Calculated properties

compound  space group  functional  remark  result
Na6CuCl8  I4/mmm  r²SCAN shifted to the HSE06 gap  -  zero-frequency electronic refractive index 1.60; ε_inf 2.57; index of refraction at 589 nm 1.63; long-wavelength birefringence 0.024; birefringence (λ = 589 nm) 0.027; photon energy hν at the 1 per micron onset of direct absorption 3.03 eV
Ba3Fe2PdO9  P-3m1  hybrid DFT (HSE06)  -  max. abs. magnetic moment per Fe atom (within atomic spheres) 3.61 μB
ScZrAu2Ga2  P-6m2  DFT (r2SCAN)  metallic, and in good metals electrons carry most of the heat  Pugh's ratio B/G 2.15; longitudinal sound velocity 4.41 km/s; transverse speed of sound 2.36 km/s; mean sound velocity vm 2.64 km/s; θ_Debye 297 K; minimum lattice thermal conductivity κ_min 0.73 W m-1 K-1
CuPuBr6  C2/m  hybrid DFT (HSE06)  -  calculated smallest direct band-gap energy Eg,dir 1.88 eV
LaRuSbO  P4/nmm  hybrid DFT (HSE06)  -  calculated electronic band gap Eg with SOC included 0.00 eV
CuMgP2O7  C2  DFT (r2SCAN)  -  compression modulus 122 GPa
VCoAl2  P4/mmm  DFT (r2SCAN)  -  ε2^inter(0.5 eV) 60; ε2^inter(0.75 eV) 43; ε2^inter(1 eV) 35; ε2^inter(1.25 eV) 28; ε2^inter(1.5 eV) 23; ε2^inter(2 eV) 17
BaCo(SeO4)2  R-3  r²SCAN+U  -  stiffness coefficient c15 -1.0 GPa
SrCo4Ga8  I4/mmm  DFT (r2SCAN)  -  absolute value of the nuclear quadrupole coupling constant of cobalt 18.0 MHz; highest ν_NQR(Co) 3.76 MHz
PdAuAl  P-1  DFT (r2SCAN)  -  absolute value of the nuclear quadrupole coupling constant of aluminum 6.32 MHz; highest ν_NQR(Al) 1.70 MHz
Na5MoO4N  Cmcm  DFT (r2SCAN)  -  CBM effective mass 3.40 mₑ
Ta5Ru6Pd  Immm  DFT (r2SCAN)  -  NN Ta–Ru separation 2.62 Å; NN Ru–Pd separation 2.83 Å